KNaIn2Br4 (P2/m) by r2SCAN+SOC → average volume per atom 34.0 Å3/atom